First-principles data

(110) surface of molybdenum with a 2×1 superstructure of oxygen in threefold hollows at half-monolayer coverage, surface Mo atom (bonded to O and 10 Mo, and to C of the adsorbate; 1.1 Å below the adsorbate-free surface's top heavy atom) beside intact adsorbed butanal, adsorption density 0.89 nm⁻² | r2SCAN+rVV10 | interatomic distance between bonded Mo and O atoms 2.06 Å | shortest Mo–Mo bond length 2.60 Å | max. Mo-Mo bond distance 3.25 Å | length of the Mo-C bond to the adsorbed species 2.68 Å